formula, symmetry, system, functional, remark, result
LuCu₂, No. 74, -, DFT-HSE06, not checked against measurements, ballistic conductance per area (across the (111) plane) 0.729 ×10¹⁵ S/m²; ballistic conductance per area (mean over all planes) 0.656 ×10¹⁵ S/m²
CaCuSn, Imm2, "r2SCAN structure, axes a < c < b", DFT-HSE06, -, ballistic conductance per area (across the (001) plane) 0.211 ×10¹⁵ S/m²; ballistic conductance per area (across the (100) plane) 0.380 ×10¹⁵ S/m²; ballistic conductance per area (across the (010) plane) 0.225 ×10¹⁵ S/m²; ballistic conductance per area (across the (110) plane) 0.375 ×10¹⁵ S/m²; ballistic conductance per area (across the (101) plane) 0.344 ×10¹⁵ S/m²; ballistic conductance per area (across the (011) plane) 0.215 ×10¹⁵ S/m²